DFT results

| Formula | Symmetry | System | Method | Remark | Result |
|---|---|---|---|---|---|
| amorphous In-Ga-Zn oxide (In:Ga:Zn = 1:3:2) | - | Zn atom (bonded to 4 O; 3.55 Å from the defect) at interstitial H (charge -1; as a hydroxyl; nearest metals Ga at 2.4 Å, Zn at 2.5 Å, In at 2.6 Å, Zn at 2.8 Å and Zn at 2.8 Å) | LAK on r²SCAN geometries | such values missed their lab check; a learned potential made the glass; metals trap two of the electrons, and in HSE06 such forms are almost never as stable as charge +1 | quadrupole coupling C_Q of ⁶⁷Zn 18.8 MHz |
| water molecule added to amorphous gallium–zinc oxide (Ga:Zn = 1:2), either intact or as two hydroxyl groups | - | charge 0, as two hydroxyls, with O bonded to Ga at 1.86 Å, Ga at 1.88 Å, and O bonded to Zn at 2.01 Å, Zn at 2.06 Å, Zn at 2.07 Å | r2SCAN | a learned potential made the glass | highest harmonic wavenumber of the defect's atoms, with the host held 2937 cm-1; mean Bader charge of that O -1.31 e |
| cubic boron arsenide | - | beryllium at the boron position complexed with a hydrogen interstitial defect, charge 0, Cs symmetry, atom: the defect's H, with 1 Be and 1 As as neighbours | r2SCAN | - | single-atom (Einstein) wavenumber (stiffest axis, with all other atoms held) 1811 cm-1; single-atom (Einstein) wavenumber (middle axis, with all other atoms held) 1176 cm-1; single-atom (Einstein) wavenumber (softest axis, with all other atoms held) 533 cm-1 |
| monoclinic HfO2 | P21/c | Si on Hf's site next to W on Hf's site, charge +1, spin 1/2, about C1 symmetry, nucleus: O with 1 W at 1.99 Å and 2 Hf at 2.10 to 2.14 Å, 1.99 Å from the atom with the most spin | HSE06 | - | isotropic ¹⁷O hyperfine coupling a 1.92 MHz; axial ¹⁷O hyperfine coupling b (A∥ = a + 2b) -5.96 MHz; quadrupole coupling eQVzz/h of ¹⁷O -2.73 MHz; field-gradient asymmetry η 0.58; net spin on the atom (in its Voronoi cell) 0.043 electrons; net p spin on the atom (in its PAW sphere) 0.014 electrons |
| initially bare Mo(110), then modified (added Br: 4.8 per nm²) | - | recoil ejection of MoBr from the surface, kick along the outward normal to the group MoBr as a whole with ligands that it shared with its neighbours, which has 10 Mo-Mo and 2 Br-Mo bonds to the surface and whose Mo lies 2.13 Å below the highest atom, 0.84 nm² cell at 0 K, one trajectory after a recoil of 9.63 eV | r²SCAN molecular dynamics | - | kinetic energy of the MoBr along the normal (at 171.67 fs) 1.05 eV; kinetic energy of the MoBr along the normal (at 231.67 fs) 0.40 eV; kinetic energy of the MoBr along the normal (at 327.67 fs) 0.16 eV |
| SiOC(CH3)(CHC(CH3)(O))(a) fragmentation to acac(a) + Si(a) on (111)-oriented platinum | - | acac: acetylacetonate | rev-vdW-DF2 | this method missed its lab check | activation barrier from the adsorbed reactant 0.93 eV |
| amorphous Ga2O3 | - | Ga atom (bonded to 5 O; 2.50 Å from the defect) at an O vacancy with one H 3.0 Å away (charge -1; as H on metal; the missing O was bonded to 3 Ga; the metals nearest to the vacant site are Ga at 1.0 Å, Ga at 1.8 Å, Ga at 2.5 Å, Ga at 3.0 Å and Ga at 3.2 Å) | LAK on r²SCAN geometries | such values missed their lab check; a learned potential made the glass; metals trap two of the electrons; includes a lasting rearrangement of the glass | quadrupole coupling C_Q of ⁷¹Ga -12.9 MHz |
| (101) surface of low cristobalite (SiO2) carrying 2.4 Me3SiO and 2.4 OH groups per nm² | - | band of the bend of OH bonded to Si (mixed with the rock of CH3 bonded to Si; 2 modes per cell) at the reacting site before the step O-H* + HfCl4 → O-HfCl3* + HCl, cell area 1.6 nm² | PBEsol | such values missed their lab check in r2SCAN+rVV10; one of several forms of this termination | harmonic wavenumber (intensity-weighted mean) 846 cm-1 |
| amorphous SiO2 with one OH group to six Si (modelled as Si36O75H6) | - | one NO molecule, at one cell's bottleneck, in a ring of 10 Si and 10 O atoms, centred 2.34 Å from the nearest atom of the undisturbed glass, closest contact N to O 2.51 Å | r²SCAN on r²SCAN+rVV10 geometries | not checked against measurements; the glass is a bond-switching model; the search can miss sites where the gas takes an electron or reacts | barrier to permeation (highest point of the easiest path through the glass, relative to the free gas) 0.42 eV; barrier to diffusion (highest point of the easiest path through the glass, relative to the lowest site) 0.57 eV |
| 4H-silicon carbide | - | gallium at the silicon position complexed with an oxygen interstitial defect, 4H polytype, +1 charge state, Si site with 4 C neighbors at 1.88–1.89 Å and C site with 4 Si neighbors at 1.88–1.90 Å | r2SCAN | - | Bader charge of C (one atom 1.7 Å from the defect's centre) -0.51 e; Bader charge of C (mean over 2 atoms 2.2 Å from the defect's centre) -2.50 e; Bader charge of Si (one atom 2.6 Å from the defect's centre) 2.87 e; Bader charge of C (one atom 2.6 Å from the defect's centre) -2.44 e; Bader charge of C (one atom 2.8 Å from the defect's centre) -2.77 e; Bader charge of Si (mean over 2 atoms 2.9 Å from the defect's centre) 2.79 e |
| the aqueous cleavage of the Si-Si bond of Si(OH)3-SiH(SiH3)2 (a cluster model of silicon) by HF2⁻ | - | 3 further explicit waters, etchant at 1 mol/L, associative path | r²SCAN-D4/SMD//B3LYP-D4 | this method missed its lab check | Gibbs energy of the reactant complex relative to the separated reactants (25 °C) -0.8 kJ/mol; Gibbs energy of the first transition state relative to the separated reactants (Si-F forms, 25 °C) 44.1 kJ/mol; Gibbs energy of the first intermediate relative to the separated reactants (adduct, 25 °C) 19.3 kJ/mol; Gibbs energy of the second transition state relative to the separated reactants (Si-Si breaks, 25 °C) 40.1 kJ/mol; Gibbs energy of the second intermediate relative to the separated reactants (with the bond broken and a new group on the center, 25 °C) -6.0 kJ/mol; Gibbs energy of the third transition state relative to the separated reactants (H transfer, 25 °C) 1.9 kJ/mol |
| fluorine-terminated m-HfO2(-111) with a F surface density of 18.3 nm⁻² | - | reaction Hf* + 4 F* + 3 H(Me2amd)(g) → Hf vacancy + HfF(Me2amd)3(g) + 3 HF(g) (Me2amd = N,N'-dimethylacetamidinate) at a top Hf atom (originally bonded to 6 F; already out on the surface, 6.3 Å from its lattice site), for a reconstructed variant of the surface, lateral cell area 1.31 nm² | RPBE//r²SCAN+rVV10 | r2SCAN+rVV10 missed its lab check on which materials etch; the surface has many rebuilt forms, and lower ones may exist; the surface is metastable, as it has a lower form | overall reaction energy per atom removed 3.29 eV |